an isolated slab of 6 cation layers cleaved from bulk Fm-3m fluorite CeO2 parallel to (100) (1 HF(ads) per side per cell, cell area 29 Å²) was studied in r2SCAN+rVV10 (remark: not checked against measurements), where its surface relaxation of the metal-layer spacing d_1,2 compared with the bulk crystal (first layer outermost, mean of both surfaces) equals -0.2 %, its surface relaxation of the metal-layer spacing d_2,3 compared with the bulk crystal (first layer outermost, mean of both surfaces) equals 0.1 % and its surface relaxation of the metal-layer spacing d_3,4 compared with the bulk crystal (first layer outermost, mean of both surfaces) equals 0.0 %.
Within r2SCAN+rVV10, a free-standing (110) film of 4 cation layers cut from rutile (P42/mnm) TiO2 (2×1 cell, with 1 × (O replaced by 2 Cl) on each face per 38 Å² cell) (remark: not checked against measurements) is found to have a surface relaxation of the metal-layer spacing d_1,2 compared with the bulk crystal (first layer outermost, mean of both surfaces) of 1.7 % and a surface relaxation of the metal-layer spacing d_2,3 compared with the bulk crystal (first layer outermost, mean of both surfaces) of 1.2 %.